We ran DFT-r2SCAN on the Ge(Si)^{×} defect (site 5 of 14) in triclinic GeSi7 (P1) (silicon-rich, 32 atoms/cell) (remark: doubtful) and found that its defect formation enthalpy ΔHf is -0.02 eV.
We ran N12-SX on the Va(Te)^{×} defect in orthorhombic VTe4 (Cccm) (30-atom simulation cell) (remark: doubtful) and found that its theoretical gap between the highest occupied and lowest unoccupied levels is 0.000 eV, its total spin moment per cell is 4 μ_B and its maximum spin magnetic moment on a single atom is 1.395 μ_B.
We ran DFT-r2SCAN on the (10-10) facet of hexagonal ScAuIn (P63/mmc) (slab thickness = 12.4 Å) and found that its E_vac − EF is 3.06 eV.
When a 2D form of monoclinic Ca2CdI6 (C2/m) (thickness of 2 layers) is calculated with HSE06+D3, the electron affinity is 3.54 eV.
When hexagonal La3Pt2NiIn3 (P-62m) is calculated with HISS, the theoretical E_gap is 0.00 eV.
We ran DFT-HSE06 on the (110) facet of tetragonal MgTiTa (P4/nmm) (slab thickness = 9.2 Å) and found that its theoretical E_gap is 0.00 eV.
When the Pt(Si) defect in A15 Cr3Si (1-in-8 replacement) is calculated with DFT-HSE06, the N(E) within ~0.4 eV of EF is 0.511 states/eV per atom.
We ran DFT-PBEsol on monoclinic Ag8InGa2 (Cm) and found that its volume is 16.9 Å³ per atom.
When the (11-20) facet of trigonal MgIn6Sn2 (P-3m1) (slab thickness = 5.2 Å) is calculated with DFT-PBEsol, the mean NN distance is 3.188 Å, the film thickness measured between the outermost atomic centers is 3.222 Å and the minimum nearest-neighbour distance is 3.157 Å.
We ran DFT (LDA) on the (100) facet of tetragonal K2NaNbSe4 (I-42m) (slab thickness = 8.0 Å) (remark: doubtful: the cells may differ in a second way, such as a distortion that only some of them made, so their differences needn't come from the stated change) and found that its electron affinity is 4.23 eV.
We ran DFT-r2SCAN on the (010) facet of orthorhombic MgZnSe2 (Pna21) (slab thickness = 8.2 Å) and found that its theoretical E_gap is 3.09 eV.
We ran DFT-r2SCAN on Mg4TaNbO9 (P3c1) and found that its alloy formation enthalpy from the P-3c1 parent compounds Mg4Ta2O9 and Mg4Nb2O9 is -0.558 meV/atom.
We ran GW (G0W0@r²SCAN) on a 2D form of orthorhombic SiAs2 (Pbam) (1-layer-thick film) and found that its theoretical minimum direct band gap is 2.621 eV.
When the (11-20) facet of trigonal BaIrAlO6 (P312) (slab thickness = 10.1 Å) is calculated with DFT-PBEsol, the IP is 5.60 eV.
When the Li(W) defect in tetragonal WO3 (P-421m) (1-in-8 replacement) is calculated with DFT-r2SCAN, the theoretical maximum bandgap in the neighbourhood of the Fermi energy is 2.083 eV. In the lab, undoped WO3 (phase not stated) shows a band gap of 2.8 eV (orthorhombic).
When the (001) facet of tetragonal Au2Cu (I4/mmm) (slab thickness = 17.2 Å) is calculated with DFT-r2SCAN, the γ_surf is 0.83 J m⁻².
When the Sb(Te) defect (next to 3 Hf) in trigonal HfSnSe2Te2 (P3m1) (1-in-8 replacement) is calculated with r²SCAN+D3(BJ), the cell parameter a is 3.887 Å, the unit-cell parameter c is 13.03 Å, the average nearest-neighbor distance at the 3-coordinate dopant site is 2.933 Å and the volumetric strain based on volume per atom is -1.308 %.
We ran DFT-PBEsol on trigonal Zr2Pd4ZnAl (P-3m1) and found that its lowest ω_opt(Γ) (< 0 if imaginary) is 75.42 1/cm.
When orthorhombic Sr2Bi3 (Immm) is calculated with HSE12s, the theoretical E_gap is 0.00 eV.
We ran HISS on a neutral Se-on-S antisite in a sheet of In3GaSe3S (32-atom cell) and found that its theoretical maximum bandgap in the neighbourhood of the Fermi energy is 2.719 eV and its theoretical gap between the highest occupied and lowest unoccupied levels is 2.719 eV.
When cubic Sr2CoVO6 (Fm-3m) is calculated with DFT-PBEsol, the bulk modulus B is 194 GPa.
When the (100) facet of orthorhombic Ta2VRu5 (Pbam) (slab thickness = 5.3 Å) is calculated with DFT-HSE06, the E_vac − EF is 4.22 eV.
We ran DFT-HSE06 on the Te(Hg)^{×} defect (site 5 of 5) in monoclinic CdHg5STe5 (Cm) (vs. pure elements, 36 atoms/cell) (remark: doubtful: it includes the strain energy of another functional's geometry) and found that its defect formation enthalpy ΔHf is 1.90 eV.
When the (110) facet of tetragonal Mg2SeTe (P4/mmm) (slab thickness = 11.4 Å) is calculated with HSEsol, the IP is 5.74 eV.